Computed values

Q: What does r²SCAN ΔSCF on r²SCAN+rVV10 geometries give for an I atom (bonded to Si, and to Zr of the surface) of intact adsorbed SiH2I2 on bare monoclinic-phase ZrO2 (-111) substrate (θ = 0.75 nm⁻²) (remark: not checked against measurements; partly dissociated, with a bond stretched by over 18%; at best metastable, as a reacted form is lower)?
A: The chemical shift ΔEb of the iodine 3d5/2 binding energy relative to iodine bonded to silicon in SiH2I2 vapour is -1.60 eV, the initial-state term of ΔEB(I 3d5/2) relative to I attached to Si in SiH2I2 gas is -0.31 eV and the electronic relaxation part of the iodine 3d5/2 XPS shift, referenced to I attached to Si in SiH2I2 vapour is -1.29 eV.

Q: What does PBEsol ΔSCF on r²SCAN+rVV10 geometries give for an I atom (in a molecule with no bond to the surface; bonded to Si; one of 4 alike) of intact adsorbed SiI4 on am-SiO2 with a surface OH concentration of 4.1 per nm² (θ = 0.69 nm⁻²) (remark: not checked against measurements; one small patch, and a learned potential made the glass; the surface is metastable, as it has a lower form)?
A: The chemical shift ΔEb of the iodine 3d5/2 binding energy relative to iodine bonded to silicon in SiI4 vapour is -0.70 eV.

Task: estimate the PBEsol ΔSCF on r²SCAN+rVV10 geometries result for an I atom (bonded to Al; accepting 2 H bonds from O; one of 3 alike) of intact adsorbed AlI3 on hydroxylated α-Al2O3(0001) termination with 15.3 μ-OH/nm² (θ = 0.73 nm⁻²) (remark: not checked against measurements).
Answer: chemical shift ΔEb of the iodine 3d5/2 binding energy relative to iodine bonded to aluminum in AlI3 vapour -3.71 eV